clean (110) surface of tungsten, surface W atom (bonded to 10 W, and to Cl of the adsorbate; level with the adsorbate-free surface's top heavy atom; one of 5 alike) beside the adsorbed product of the step MoO2Cl* → MoO2* + Cl* (earlier: MoO2Cl2 dissociates at its bond to Cl), coverage = 0.88/nm2 by r2SCAN ΔSCF on r2SCAN+rVV10 geometries (remark: its lab check passed, but had no case like this; the product may have lower forms) -> W 4f7/2 core-electron binding energy (CEBE) from E$_{F}$ on a scale anchored to one measured line 31.16 eV, W 4f7/2 chemical shift referenced to the substrate's own W 4f7/2 line -0.24 eV, W 4f7/2 XPS shift due to initial-state effects, measured from the substrate's own peak 0.00 eV, final-state contribution to the W 4f7/2 core-level shift relative to the substrate peak -0.24 eV